formula & functional & remark & result \\
\hline
gas-phase ligand-exchange reaction SnH$_{3}$Cl + AlH$_{3}$ → SnH$_{4}$ + AlH$_{2}$Cl & ωB97M-V//ωB97X-D3(BJ) & not checked against measurements & enthalpic barrier at 298 K from infinitely separated reactants along the singlet reaction path -40.0 kJ mol⁻¹ \\
gas-phase ligand exchange Ta((CH3)3CN)(N(CH3)2)3 + Al(CH3)3 → Ta((CH3)3CN)(N(CH3)2)2(CH3) + Al(N(CH3)2)(CH3)2 & PW6B95-D3(BJ)//ωB97X-D3(BJ) & not checked against measurements; the saddle lies below the separated products & enthalpic barrier at 298 K from infinitely separated reactants along the singlet reaction path -38.6 kJ mol⁻¹ \\
gas-phase proton-transfer reaction InCl$_{3}$ + CH$_{3}$SH → In(CH$_{3}$S)Cl$_{2}$ + HCl & ωB97M-V//ωB97X-D3(BJ) & this method missed its lab check on activation energies; the saddle lies below the separated products & enthalpic barrier at 298 K from infinitely separated reactants along the singlet reaction path -4.2 kJ mol⁻¹ \\
the gas-phase protolysis BCl2NH2 + NH3 → BCl(NH2)2 + HCl & PW6B95-D3(BJ)//ωB97X-D3(BJ) & the same calculation in ωB97M-V missed its lab check on activation energies & enthalpic barrier at 298 K from infinitely separated reactants along the singlet reaction path 36.2 kJ mol⁻¹ \\
the gas-phase protolysis RhCl3 + HN(CH3)2 → Rh(N(CH3)2)Cl2 + HCl & PW6B95-D3(BJ)//ωB97X-D3(BJ) & the same calculation in ωB97M-V missed its lab check on activation energies; a ground state's spin is unsure & enthalpy of activation at 298 K (triplet pathway, from separated reactants) -17.4 kJ mol⁻¹ \\
gas-phase silylation reaction RhCl3 + SiHCl3 → Rh(SiCl3)Cl2 + HCl & r²SCAN-D4//ωB97X-D3(BJ) & not checked against measurements; the saddle lies below the separated products; a ground state's spin is unsure & enthalpic barrier at 298 K from infinitely separated reactants along the singlet reaction path -78.5 kJ mol⁻¹ \\
gas-phase ligand-exchange reaction TaBr$_{5}$ + SiH$_{2}$I$_{2}$ → TaBr$_{4}$I + SiH$_{2}$BrI & r²SCAN-D4//ωB97X-D3(BJ) & not checked against measurements & enthalpic barrier at 298 K from infinitely separated reactants along the singlet reaction path 69.9 kJ mol⁻¹ \\
gas-phase ligand exchange SiH(N(CH3)2)3 + AlCl3 → SiCl(N(CH3)2)3 + AlHCl2 & PW6B95-D3(BJ)//ωB97X-D3(BJ) & not checked against measurements; the saddle lies below the separated products & enthalpic barrier at 298 K from infinitely separated reactants along the singlet reaction path 7.0 kJ mol⁻¹ \\
protonolysis reaction TaBr5 + (CH3)2NNH2 → Ta(CH3N(CH3)NH)Br4 + HBr in the gas phase & r²SCAN-D4//ωB97X-D3(BJ) & the same calculation in ωB97M-V missed its lab check on activation energies & enthalpic barrier at 298 K from infinitely separated reactants along the singlet reaction path -9.9 kJ mol⁻¹ \\
the gas-phase abstraction Ga(C2H5)3 + Br → Ga(C2H4)(C2H5)2 + HBr & r²SCAN-D4//ωB97X-D3(BJ) & the same calculation in ωB97M-V missed its lab check on activation energies; the saddle lies below the separated products & ΔH‡(298 K) relative to separated reactants on the doublet surface -26.8 kJ mol⁻¹ \\
gas-phase proton-transfer reaction Rh(CH$_{2}$CHCH$_{2}$)$_{3}$ + CH$_{3}$CH$_{2}$OH → Rh(CH$_{2}$CHCH$_{2}$)$_{2}$(CH$_{3}$CH$_{2}$O) + CH$_{3}$CHCH$_{2}$ & PBE0-D3(BJ)//ωB97X-D3(BJ) & the same calculation in ωB97M-V missed its lab check on activation energies; the saddle lies below the separated products & enthalpic barrier at 298 K from infinitely separated reactants along the singlet reaction path 42.4 kJ mol⁻¹ \\
gas-phase protolysis Ti(N(CH3)2)3Cp + HCOOH → Ti(N(CH3)2)3(HCOO) + CpH & r²SCAN-D4//ωB97X-D3(BJ) & the same calculation in ωB97M-V missed its lab check on activation energies; part of the path wasn't followed, so the barrier may be higher & enthalpic barrier at 298 K from infinitely separated reactants along the singlet reaction path 42.0 kJ mol⁻¹ \\